Calculations on F on O's site in WO3 in P21/c (site 4e at 0.04 0.54 0.28, in the growth that favours it most) with r2SCAN with HSE06 band edges (remark: further charges may be stable) yield a formation energy with Fermi level at valence band top (charge 0) of 0.03 eV.